DFT results

compound & case & functional & remark & result \\
\hline
amorphous Ga-Zn oxide (Ga:Zn = 2:1) & O atom (bonded to 3 Ga; 3.14 Å from the defect) at interstitial H (charge -1; as H on metal; nearest metals Ga at 1.6 Å, Zn at 1.8 Å, Ga at 2.9 Å, Ga at 3.2 Å and Zn at 3.2 Å) & DFT (r2SCAN) & not checked against measurements; a learned potential made the glass; usually not the lowest form at this charge; includes a lasting rearrangement of the glass; without the cell's charged background, about 0.2 eV higher per unit of positive charge; with the core hole its sign may differ & ΔE$_B$(O 1s, initial state) with respect to the pristine-film O average 0.85 eV; initial-state oxygen 1s core-electron binding energy minus that of the same atom without the defect -0.05 eV \\
Pt(111) slab, initially bare, with H surface coverage of 11.2 atoms per square nanometre & 0.80 nm² supercell & RPBE//r2SCAN+rVV10 & r2SCAN+rVV10 missed its lab check on level shifts; r2SCAN+rVV10's magnetism here may be an artefact & work function 5.09 eV; work function shift with respect to the unmodified surface -0.41 eV \\
Mo(HN(CH3)2)(N(CH3)2)2(NH2) adsorbed on Mo/N-terminated β-Mo2N(001) & - & optB88-vdW//rev-vdW-DF2 & the same calculation in rev-vdW-DF2 missed its lab check & formation energy taking Mo(s), CH$_4$(g), NH$_3$(g) and H$_2$(g) as the reference states 1.67 eV \\
chlorinated monoclinic HfO$_2$($\bar{1}$11) surface at a Cl coverage of 9.2 nm⁻² & reaction Hf* + pyridine(g) → Hf(py)* (py = pyridine) at a top Hf atom (originally bonded to 4 O and 3 Cl), 1.31 nm² supercell & ωB97M-V//r2SCAN+rVV10 & not checked against measurements; includes the strain of a crowded layer; may include a rearrangement of the surface & ΔE$_{rxn}$ for the ligand-uptake step -1.63 eV \\
decomposition of chemisorbed or physisorbed CH$_2$CHCH to surface-bound CHCHCH and H on N/Ti-terminated TiN(100) & - & harmonic transition-state theory on optB88-vdW//rev-vdW-DF2 & the same calculation in rev-vdW-DF2 missed its lab check on barriers & log10 of the forward rate constant in s⁻¹ at 200 °C -4.0; log10 of the forward rate constant in s⁻¹ at 300 °C -1.3; log10 of the forward rate constant in s⁻¹ at 400 °C 0.6; log10 of the backward rate constant in site⁻¹ s⁻¹ at 300 °C and unit coverages 6.4 \\
loss of F⁻ from TeF$_3$ on gas-phase electron attachment to leave neutral TeF$_2$ & - & CCSD(T)//ωB97X-D3(BJ) & not checked against measurements & thermochemical threshold E$_{th}$(0 K) -0.11 eV \\
freestanding (101)-oriented Hf$_{0.5}$Zr$_{0.5}$O$_2$ thin film 6 cation layers thick, cut from the ferroelectric orthorhombic Pca2_1 phase & P ∥ c, alt. Hf/Zr planes, F⁻ ads. on (+) face, O swapped for F on (−) face, 1 each per 37 Å² & r2SCAN+rVV10 & the same calculation in HSE06 missed its lab check; the k-mesh can miss a band edge & ionization energy from the bulk VBM at the positive polar surface 7.28 eV; bulk-referenced IP on the negative side of the polarization 7.60 eV \\
silyl-transfer reaction Al(CH$_3$)$_2$Cl + SiH$_2$Cl$_2$ → Al(SiHCl$_2$)(CH$_3$)$_2$ + HCl in the gas phase & - & ωB97X-D3(BJ) & - & first reactant's reacting Al–Cl bond length 2.11 Å; Mayer bond order (MBO) of the reactive Al–Cl bond in the first reactant 1.14; Hirshfeld partial charge on the Al atom of the first reactant 0.58 e; R_H–Si (reacting bond in reactant 2) 1.47 Å; Mayer bond order in reactant 2 of the H–Si bond involved in the reaction 0.94 \\
underdense amorphous InGaZnO$_4$ of density 4.75 g/cm³ & Ga atom (neighbours O at 1.81, 1.85 and 1.87 Å; H at 1.62 Å; nearest metal Zn at 2.71 Å; 1.62 Å from the defect) at an O vacancy holding two H (charge +2; as one H on metal and a hydroxyl; the missing O was bonded to 2 In and 1 Ga; nearest metals Ga at 1.7 Å, In at 2.0 Å, In at 2.3 Å, In at 3.6 Å and Zn at 4.6 Å) & LAK ΔSCF on r2SCAN geometries & not checked against measurements; a learned potential made the glass; without the cell's charged background, about 0.2 eV higher per unit of positive charge & ΔBE(Ga 2p) relative to the Ga mean in the defect-free film 0.09 eV \\
model ruthenium native oxide, disordered RuO$_2$ on Ru(0001), OH density 3.8 per nm² & inhibitor layer of butanethiol (bound by BuSH + OH* → C4H9S* + H2O), surface cell area 1.57 nm² & RPBE//r2SCAN+rVV10 & r2SCAN+rVV10 missed its lab check on layers' densities and losses; its electronic state is in doubt; one patch of a glass that a learned potential made; sensitive to the site & saturation density of molecules, until sites are exhausted or further molecules bind over 1.0 eV more weakly than the first 3.8 molecules per nm² \\
reaction Ru(Me-amd)2(CO)2* + O* → Ru(Me-amd)(CO)2* + CH3NC(CH3)(O)NCH3* on Ru(10-11) & Me-amd: N,N'-dimethylacetamidinate & rev-vdW-DF2 & the saddle is only one stage's, and another may be higher; DFT didn't follow the whole path & length of the breaking Ru-N bond in the transition state 2.84 Å; forming C-O bond distance at the TS 1.46 Å; ν$_{imag}$ of the transition state (magnitude, slab frozen) 208 1/cm; Q$_{ads}$^TS (Bader, net) -1.72 e; zero-point energy correction to the forward activation energy 0.01 eV \\
gaseous RuMe(CO)⁻ & anion of: carbonyl(methyl)ruthenium & ωB97M-V//ωB97X-D3(BJ) & a ground state's spin is unsure & spin multiplicity of the lowest electronic state 3 \\
gaseous MoCp2(NH2)2⁻ & doublet, anion of: diamidobis(cyclopentadienyl)molybdenum & PBE0-D3(BJ)//ωB97X-D3(BJ) & a ground state's spin is unsure & relative electronic energy of the quartet state (doublet = 0) 0.06 eV \\
free-standing wurtzite (P6_3mc) GaN(11$\bar{2}$0) slab with 10 cation layers & ε$_{xx}$ = ε$_{yy}$ = -2%, clean slab & r2SCAN+rVV10 & not checked against measurements & average Bader charge per cation in cation layer 1 from each surface, both sides averaged 1.52 e; average Bader charge per cation in cation layer 2 from each surface, both sides averaged 1.62 e; average Bader charge per cation in cation layer 3 from each surface, both sides averaged 1.63 e; average Bader charge per cation in cation layer 4 from each surface, both sides averaged 1.63 e; average Bader charge per cation in cation layer 5 from each surface, both sides averaged 1.63 e \\
gas-phase reaction AlH2(MeCp) → AlH + MeCpH & MeCpH: 1-methylcyclopentadiene & ωB97M-V//PBE0-D3(BJ) & this method missed its lab check on main-group barriers; a bond opens before this saddle, over an unknown barrier & ΔH‡(298 K), single step 219.9 kJ/mol \\
Ar–Tl pair (neutral atoms, isolated) & head-on impact, CM-frame energies, lowest electronic state obtained & scalar-relativistic ωB97M-V & not checked against measurements; lacks spin-orbit coupling, which matters here & r$_{min}$(E = 1 eV) 2.446 Å; r$_{min}$(E = 3 eV) 2.134 Å; r$_{min}$(E = 10 eV) 1.782 Å; r$_{min}$(E = 30 eV) 1.467 Å; r$_{min}$(E = 100 eV) 1.139 Å \\